formula, symmetry, case, functional, remark, result
densified a-SiO₂, -, "reaction Si-O + H2 → Si-H + H-O of one molecule with one Si-O bond, attack on Si bonded to 4 O, cleaving one typical 1.61 Å bond to O that bridges 2 Si at 142°", r2SCAN+rVV10, not checked against measurements; the glass is a bond-switching model, energy of the molecule beside the bond before it reacts (relative to the free gas and the empty glass) 0.04 eV
"fluorinated α-Al2O3(0001), with 5.1 terminal F and 5.1 bridging F per nm²", -, "recoil ejection of AlF2 from the surface, kick along the outward normal to the group AlF2 as a whole with ligands that it shared with its neighbours, which has 2 Al-O and 2 F-Al bonds to the surface and whose Al lies 1.61 Å below the highest atom, 1.37 nm² cell at 0 K, one trajectory after a recoil of 14.82 eV", r2SCAN molecular dynamics, -, magnetic moment within the AlF2's atomic spheres (at 8.11 fs) 0.00 μB; magnetic moment within the AlF2's atomic spheres (at 16.72 fs) 0.00 μB; magnetic moment within the AlF2's atomic spheres (at 27.32 fs) 0.00 μB; magnetic moment within the AlF2's atomic spheres (at 40.53 fs) 0.00 μB; magnetic moment within the AlF2's atomic spheres (at 54.21 fs) 0.00 μB; magnetic moment within the AlF2's atomic spheres (at 72.61 fs) 0.00 μB
ZnInGaO₄, R3m, "bromine atom occupying an oxygen lattice site (BrO), ordered model, O site with 1 Ga and 3 Zn neighbors, q = +1, defect density 1e20 cm⁻³, without phonon-carrier scattering, isotropic average", HSE06 (partly with r2SCAN force constants) + T-matrix and Boltzmann transport, "the same calculation in r2SCAN missed its lab check on dopants that give free carriers; the defect's scattering is probably a little low; the real, disordered material conducts heat much less well; probably a little high, from the phonon mesh", reduction of the lattice thermal conductivity at 300 K 24 %; added thermal resistivity at 300 K 13 m K/kW
substitutional N on an O site with added H near the amorphous SiO₂/amorphous InGaZnO₄ interface, -, "within non-crystalline InGaZnO₄, 1.1 Å from interface no. 2", HSE06, one site in one model; the defect moves or rebonds away from this site; an unsure charge correction; the passivant doesn't stay bonded at the defect; its depth differs with its charge; not checked against measurements, binding energy (positive if bound) relative to a free H atom (charge +4 before and after) 2.08 eV
trimethylgallium adsorbed on clean GaSb(110), -, "intact molecule, surface coverage 0.63 nm^-2", r2SCAN+rVV10, "at best metastable, as a reacted form is lower in r2SCAN+rVV10", shortest bond from adsorbate Ga to surface Sb 2.86 Å; largest change in Ga-C bond length on adsorption 0.087 Å
elementary step CH₃CH(CH₃)OH* → CH₃CH(CH₃)O* + H* on the Ru(0001) surface precovered by 3.1 Me-amd nm⁻², -, "1.59 nm² cell, Me-amd: N,N'-dimethylacetamidinate", optB88-vdW//rev-vdW-DF2, the same calculation in rev-vdW-DF2 missed its lab check on clean surfaces' barriers, activation barrier from the adsorbed reactant 0.79 eV; energy of the transition state relative to the gas-phase reactant 0.26 eV
In₃AlAs₄, P-43m, "cadmium atom occupying an indium lattice site (CdIn), ordered alloy, chemical potentials referenced to the elemental phases", rev-vdW-DF2 with HSE06 band edges, not checked against measurements, formation energy with Fermi level in mid gap 0.67 eV; most stable charge with Fermi level in mid gap -1 e
"a 2-atom Re cluster on Mo(110), with half a layer of O in threefold hollows (2×1)", -, "lowest form found, including any reaction with the surface", PBEsol, "the same calculation in r2SCAN+rVV10 missed its lab check; it reacts with the surface, and a lower structure may well be missing", binding energy per atom against isolated adatoms (positive if bound) 1.10 eV; energy per atom relative to the bulk metal 1.99 eV; binding energy per atom against free atoms (positive if bound) 6.80 eV
amorphous indium zinc oxide with an atomic In:Zn ratio of 1:5, -, "In atom (bonded to 6 O at 2.17 to 2.29 Å), defect-free quenched configuration #4", r2SCAN with semicore states, "such values missed their lab check, which had only other elements; a learned potential made the glass", quadrupole coupling C_Q of ¹¹⁵In 133 MHz
bare (0001) face of beta-Si₃N₄, -, "Si atom (in C5H16NSi2; bonded to N and 3 C) of reacted SiMe3(NHSiMe3) (split into C5H16NSi2 (on N and Si) and CH3 (on Si)), adsorbed at a surface density of 0.67 × 10¹⁴ per cm²", HSE06 ΔSCF on r2SCAN+rVV10 geometries, "not checked against measurements; the surface is metastable, as it has a lower form; other products may be lower", core-level Si 2p3/2 binding-energy shift (relative to Si bonded to N and 3 C in gaseous SiMe3(NHSiMe3)) 1.18 eV
interstitial H atom near the interface of HfO₂ with GaN(0001), -, "in a-HfO₂, 4.6 Å from interface 2 with the N face (000-1) of GaN, relaxed with 1 O bond(s) at charge +1 and 3 Hf bond(s) at charge -1", HISS, "one site in one model; the H stays a proton, with its electrons on the stack's own atoms; the same calculation in HSE06 missed its lab check", effective correlation energy U (charge 0) -2.52 eV
c-In₂O₃, -, "gallium–silicon complex (GaIn–SiIn), defect charge +1, In site with CN = 6, host d(In–O) = 2.13–2.23 Å", r2SCAN, -, Bader charge of In (mean over 2 atoms 4.2 Å from the defect's centre) 1.92 e; Bader charge of O (one atom 4.3 Å from the defect's centre) -1.27 e; Bader charge of In (one atom 4.5 Å from the defect's centre) 1.94 e; Bader charge of In (one atom 5.2 Å from the defect's centre) 1.95 e; Bader charge of O (one atom 5.3 Å from the defect's centre) -1.27 e
rocksalt TaC, Fm-3m, phosphorus atom occupying a tantalum lattice site (PTa), PBEsol, not checked against measurements, relaxation volume -3.2 Å³; slope of the formation energy with tensile biaxial strain in the (001) plane 116 meV/%; slope of the formation energy with tensile strain under uniaxial stress along [100] 50 meV/%
gas-phase insertion Si(CH3)3(N(CH3)2) + SiHCl → CH3N(CH3)Si(CH3)2SiHClCH3, -, -, ωB97X-D3(BJ), -, "activation entropy at 298 K and 1 bar (from separated reactants, singlet path) -200.1 J/(mol K); zero-point contribution to the activation enthalpy (from separated reactants, singlet path) 10.9 kJ/mol"
hexagonal La₂O₃, -, "nitrogen–hydrogen complex (N_O–Hᵢ), charge +1, spin 1/2, on the O site with 6 La at a mean 2.73 Å, about C1 symmetry, nucleus: La with 6 O at 2.30 to 2.78 Å and 1 N at 2.78 Å, 2.78 Å from the atom with the most spin", PBEsol on HSE06 geometries, this charge is never the stable one; another electronic state than HSE06's; the isotropic part lacks core polarization, isotropic ¹³⁹La hyperfine coupling a -11.8 MHz; axial ¹³⁹La hyperfine coupling b (A∥ = a + 2b) 3.45 MHz
elementary step HCOOH* → CHOH* + O* on the Rh(111) surface precovered by 2.5 Me-amd nm⁻², -, "1.57 nm² cell, Me-amd: N,N'-dimethylacetamidinate", harmonic transition-state theory on r2SCAN+rVV10//rev-vdW-DF2, "the same calculation in rev-vdW-DF2 missed its lab check on clean surfaces' barriers; the barrier may be too high, as the path starts above the reactants' lowest state; the slab's lower magnetic state isn't used", "log10 of the forward rate constant in s⁻¹ (200 °C) 1.1; log10 of the forward rate constant in s⁻¹ (300 °C) 2.8; log10 of the forward rate constant in s⁻¹ (400 °C) 4.0; log10 of the backward rate constant in s⁻¹ (300 °C, per site at unit coverages) 4.6"
H loss from SiH₂I₂* to give SiHI₂* and H* on the Si-terminated (112) facet of tetragonal-phase MoSi₂ already carrying 6.5 Br adatoms per nm², -, supercell area of 1.24 nm², harmonic transition-state theory on rev-vdW-DF2, "this method missed its lab check on clean surfaces' barriers; the layer has a lower arrangement that the search missed; the surface itself rearranges; the layer rearranges into a higher form than its reference, and a lower one may exist", "log10 of the reaction probability per collision from the gas (300 °C, if the layer doesn't block it) -13.5"
"Ge(100)-(2×1):H,OH with one of each on every dimer and all OH along the same edge of the row", -, "Zr atom (in Cl3Zr; bonded to 3 Cl, and to 2 O of the surface) of the adsorbed product of the step O-H* + ZrCl4 → O-ZrCl3* + HCl, adsorbed at a surface density of 0.78 × 10¹⁴ per cm²", HSE06 ΔSCF on r2SCAN+rVV10 geometries, "its lab check passed, but had no case like this; its calibration, in a metal, may not carry over; the product may have lower forms; less sure, as electrons probably drifted into a level that the hole pulls down; less sure for a transition metal in a compound", "core-level Zr 3d5/2 binding energy (from the vacuum level of the adsorbate-free surface, calibrated to one measured line) 186.52 eV"
"Mo(CO)6 adsorbed on θ-TaN(0001), with a full layer of NH in the places of the next N", -, "coverage 1.12 per nm², intact", r2SCAN+rVV10, an idealized termination, deformation energy of the surface 0.00 eV; deformation energy of the adsorbate 0.02 eV; interaction energy of the deformed adsorbate and surface -0.46 eV; nonlocal dispersion term of the adsorption energy -0.40 eV
dissociation of adsorbed CH₂CHC into adsorbed CHCHC and H on Pt(111), -, -, r2SCAN+rVV10//rev-vdW-DF2, not checked against measurements, reaction energy (each species adsorbed separately) 0.23 eV
MgZn₃Se₄, P-43m, "scandium atom occupying a zinc lattice site (ScZn), ordered alloy, chemical potentials referenced to the elemental phases", rev-vdW-DF2 with HSE06 band edges, not checked against measurements, formation energy with Fermi level in mid gap -1.67 eV; most stable charge with Fermi level in mid gap 1 e
ferroelectric LiTaO3, R3c, interstitial Pt, HSE06, "a lower state may be missing; spin-orbit coupling matters here, and is left out; less sure for a partly filled d or f shell; a charge may not be stable; an unsure finite-size correction; the carriers may be the host's own; the host's gap is unsure; the guest may have taken a host atom's site; this method missed its lab check", transition level above valence band (+6/+5) 0.30 eV; transition level below conduction band (+6/+5) 5.13 eV
adatom of Cl on the S face of free-standing Janus 2H-MoSSe monolayer, -, -, rev-vdW-DF2, not checked against measurements, formation energy when neutral (from Cl2 gas) 0.39 eV
Ta segregated to the coincidence interface between Cu(111) and Ti(0001), -, "interfacial solute density of one atom per 0.66 nm², 4:3 surface cells in coincidence at 30°, titanium layer strained by -0.6% and -0.6%", RPBE, "the same calculation in r2SCAN missed its lab check; an idealized interface, with no sites tried inside the Ti; the conductor would break within itself first", Rice-Wang change in the work of separation per solute atom (negative if embrittling) (solute on the Ti fracture surface) 1.43 eV